Computed values

[DFT-r2SCAN] OH-terminated a-InGaZnO4, reconstructed, then dosed with HF at 3.4 nm⁻², recoil ejection of ZnF from the surface, outward normal recoil on the ZnF moiety as a whole, bridging ligands shared with neighbours included, surface coordination 3 Zn-O/1 F-Zn, Zn 1.29 Å down from the highest atom, 1.16 nm² surface cell, 0 K (remark: a learned potential made the glass): average net atomic charge (Bader) per Zn atom bonded to it before the recoil is applied = 1.36 e